DFT results

collision-limit rate theory on ωB97M-V//ωB97X-D3(BJ) predicts that the protonolysis reaction Sc(OH)$_2$Cl(g) + H$_2$O(g) → Sc(OH)$_3$(g) + HCl(g) (remark: this method missed its lab check on rates; no saddle was found, and the real rate may be far lower; a structure keeps a stray imaginary mode) has a log10 per-collision reaction probability (upper bound, 100 °C, high-pressure limit) of -7.0, a log10 per-collision reaction probability (upper bound, 200 °C, high-pressure limit) of -5.6, a log10 per-collision reaction probability (upper bound, 300 °C, high-pressure limit) of -4.7 and a log10 per-collision reaction probability (upper bound, 400 °C, high-pressure limit) of -4.0.